DFT results

formula	case	theory	remark	result
the reaction Co(CO)3(NO)* → Co(CO)2(NO)* + CO* on Co/Si-terminated CoSi(100) precovered with 3.4 CO per nm²	1.17 nm² cell	optB88-vdW//rev-vdW-DF2	the same calculation in rev-vdW-DF2 missed its lab check on clean surfaces' barriers; an adsorbed state may be short-lived; it may split as it lands; no saddle, as the path falls straight to the products; further bonds break past the saddle	peak energy of the proposed reaction pathway with respect to the adsorbed reactant 0.06 eV
reaction Ni(iPr-dad)2* → Ni(iPr-dad)* + iPr-dad* on Al/Ni-terminated NiAl(110) precovered with 12.2 Al per nm²	1.64 nm² cell, iPr-dad: 1,4-diisopropyl-1,4-diazabutadiene	rev-vdW-DF2	this method missed its lab check on clean surfaces' barriers; the barrier may be too high, as the path starts above the reactants' lowest state; no saddle was found on the path	peak energy of the proposed reaction pathway with respect to the adsorbed reactant 1.69 eV; E$_{max}$ of the proposed path vs. gas-phase reactant 0.51 eV
reaction MoH2(EtCp)2* → MoH2(EtCp)* + (EtCp)* on Mo(110) precovered with 9.1 CO per nm²	simulation cell of 1.75 nm² in the surface plane	optB88-vdW//rev-vdW-DF2	the same calculation in rev-vdW-DF2 missed its lab check on clean surfaces' barriers; an adsorbate's ring lies on the surface, and has nearly left its metal; an adsorbed state may be short-lived; the barrier may be far too high, as the path may not begin at the reactant's lowest pose; the barrier may be far too high, as the top wasn't joined to the reactant; no saddle, as the path falls straight to the products	peak energy of the proposed reaction pathway with respect to the adsorbed reactant 0.88 eV
surface reaction SiH$_{3}$I(a) → SiH$_{3}$(a) + I(a) on the Si termination of HfSi(210) (unit cell axes b < c < a)	-	r²SCAN+rVV10//rev-vdW-DF2	the same calculation in rev-vdW-DF2 missed its lab check; it probably has a faster way to split; no saddle was found on the path	peak energy of the proposed reaction pathway with respect to the adsorbed reactant 0.00 eV; E$_{max}$ of the proposed path vs. gas-phase reactant -2.05 eV
reaction Al(N(CH3)2)(CH3)2* → Al(N(CH3)2)(CH3)* + CH3* on Al-terminated D023-ZrAl3(110)	-	RPBE//rev-vdW-DF2	no saddle, as the path falls straight to the products; the top lies below the separated reactants or products	peak energy of the proposed reaction pathway with respect to the adsorbed reactant -0.04 eV; E$_{max}$ of the proposed path vs. gas-phase reactant -0.83 eV
iodine loss from adsorbed SiBr$_{3}$I (SiBr$_{3}$I* → SiBr$_{3}$* + I*) on the Si/Ti-terminated C54-TiSi$_{2}$(131) slab with bulk axes a < b < c	-	rev-vdW-DF2	this method missed its lab check; an adsorbate has partly split; it probably has a faster way to split; no saddle, as the path falls straight to the products; the top lies below the separated reactants or products	peak energy of the proposed reaction pathway with respect to the adsorbed reactant -0.08 eV
O$_{3}$* → O$_{2}$* + O* on Ru(0001) already carrying 2.9 × 10¹⁴ PF$_{3}$/cm²	simulation cell of 1.02 nm² in the surface plane	rev-vdW-DF2	this method missed its lab check on clean surfaces' barriers; an adsorbed state may be short-lived; only a state on top of the layer, and a chemisorbed one may have been missed; it may split as it lands; no saddle was found on the path	peak energy of the proposed reaction pathway with respect to the adsorbed reactant 0.05 eV
Rh(acac)(CO)$_{2}$* → Rh(CO)$_{2}$* + acac* on Rh(111)/CO (7.6 CO per nm²)	1.57 nm² cell, acac: acetylacetonate	RPBE//rev-vdW-DF2	the barrier may be far too high, as the path may not begin at the reactant's lowest pose; the barrier may be far too high, as the top wasn't joined to the reactant; no saddle, as the path falls straight to the products; the reactant is unbound in this method, so this means little	peak energy of the proposed reaction pathway with respect to the adsorbed reactant 2.69 eV